DFT results

Q: What does GGA-PBEsol give for GeSiO4 in P21 (-0.75% (001) biaxial strain)?
A: The hole mass (harmonic mean over directions) is 2.599 m_e, the energy relative to the unstrained cell is 0.428 meV/atom and the mean in-plane stress, positive in tension is -0.365 GPa.

Task: estimate the vdW-DF-cx result for Ge3BiGaTe6 in R3m (-1.2% biaxial strain in the (0001) plane).
Answer: calculated band gap 0.00 eV

In the lab, HgSe (F-43m) shows a band gap of 0.0 eV (zero-gap material).
Q: What does r²SCAN give for tiemannite (HgSe)?
A: The calculated band gap is 0.00 eV.

Task: estimate the MACE-MPA-0 (machine-learned potential) result for TiPt3Si3Ge in Pm (-1% uniaxial strain along [010]).
Answer: energy relative to the unstrained cell 0.337 meV/atom and uniaxial stress, positive in tension -0.679 GPa

Task: estimate the GGA-PBEsol result for K2RbBiI6 in Fm-3m.
Answer: energy of formation -1.14 eV/atom

Task: estimate the MACE-MPA-0+D3(BJ) (machine-learned potential) result for LaYAl2O6 in P4/mmm.
Answer: lowest optical phonon at the zone centre (negative if imaginary) -162.9 cm⁻¹

Task: estimate the GGA-PBE result for CrSbO4 in Cmcm (remark: not the ground state; doubtful: it includes the strain energy of another functional's geometry).
Answer: energy of formation -1.22 eV/atom

Q: What does HSE03 give for AgLaO2 in I41/amd?
A: The calculated smallest direct gap is 2.456 eV.